First-principles data

Task: estimate the hybrid DFT (HSE06) result for zinc incorporated on the hafnium sublattice in HfZrO4 (HZO) in No. 7 (spin magnetic moments of 0 and 1 μB in charge states 0 and -1, respectively) (remark: one charge is never the lowest (negative U); one vibration describes it poorly; the host also self-traps holes; from an extrapolated curve; such barriers missed their lab check, and real ones can be far lower).
Answer: Marcus capture barrier (hole capture at charge -1) 0.23 eV

Q: What does G0W0@ωB97X-D3(BJ)//ωB97X-D3(BJ) give for gaseous GaEt2Cl (name: chlorodiethylgallium) (remark: not checked against measurements)?
A: The binding energy of occupied level 8 (counted from the highest, with levels of like energy grouped) is 14.8 eV, the binding energy of occupied level 9 (counted from the highest, with levels of like energy grouped) is 15.3 eV, the binding energy of occupied level 10 (counted from the highest, with levels of like energy grouped) is 20.1 eV, the binding energy of occupied level 11 (counted from the highest, with levels of like energy grouped) is 20.4 eV, the binding energy of occupied level 12 (counted from the highest, with levels of like energy grouped) is 23.8 eV and the binding energy of occupied level 13 (counted from the highest, with levels of like energy grouped) is 24.0 eV.